Simulation summary

## second intermediate in the aqueous cleavage of the Mo-O bond of MoO2(OH)-OMoO2OH (a cluster model of MoO3) by oxalic acid, 3 further explicit waters, etchant at 1 mol/L, a path on which the metal first binds the new group; at this point: with the bond whole and a new group other than water on the metal
B3LYP-D4/C-PCM results
distance between the central Mo and the leaving O: 1.911 Å

## H-terminated 4H-SiC(11-20), reaction AlCH3(g) + H* → AlH(CH3)* (insertion in a surface bond) at a surface Si atom, 1.07 nm² supercell
RPBE//r2SCAN+rVV10 results
remark: not checked against measurements
forward barrier from the adsorbed state: 1.13 eV
ΔE_TS (vs. separated reactants): 1.20 eV
ΔE‡_rev: 1.81 eV
maximum cumulative rise in energy from any state to a later one on the reaction profile, net of any dips: 1.20 eV